First-principles data

- BN (F-43m), Mg on B's site next to interstitial H, charge -1, spin 1/2, about C3v symmetry, nucleus: N with 4 B at 1.54 to 1.57 Å, 3.17 Å from the atom with the most spin, mean of 3 alike: DD-PBE0 on HSE06 geometries (remark: this charge is never the stable one) isotropic ¹⁴N hfcc 6.04 MHz, axial part b of the ¹⁴N hyperfine interaction (A∥ = a_iso + 2b) 0.53 MHz, ¹⁴N nuclear quadrupole coupling constant -0.53 MHz, Voronoi atomic spin population ρ 0.009 electrons
- wurtzite AlN, B–Y complex (B_Al–Y_Al), charge -1, spin 1/2, about Cs symmetry, nucleus: N with 1 B at 1.59 Å and 3 Al at 1.91 to 1.92 Å, 1.59 Å from the atom with the most spin, mean of 2 alike: HSE06 hybrid DFT isotropic ¹⁴N hfcc 14.0 MHz, axial part b of the ¹⁴N hyperfine interaction (A∥ = a_iso + 2b) 1.91 MHz, ¹⁴N nuclear quadrupole coupling constant 1.44 MHz, η_EFG 0.11, Voronoi atomic spin population ρ 0.045 electrons, PAW-sphere s spin population of the atom 0.004 electrons
- wurtzite GaN, Cd–vacancy complex (Cd_Ga–V_N), charge +1, spin 1/2, about Cs symmetry, nucleus: N with 4 Ga at 1.90 to 1.97 Å, 3.65 Å from the atom with the most spin, mean of 2 alike: PBEsol on HSE06 geometries (remark: this charge is never the stable one) isotropic ¹⁴N hfcc 4.08 MHz, axial part b of the ¹⁴N hyperfine interaction (A∥ = a_iso + 2b) 1.47 MHz, ¹⁴N nuclear quadrupole coupling constant 0.63 MHz, Voronoi atomic spin population ρ 0.029 electrons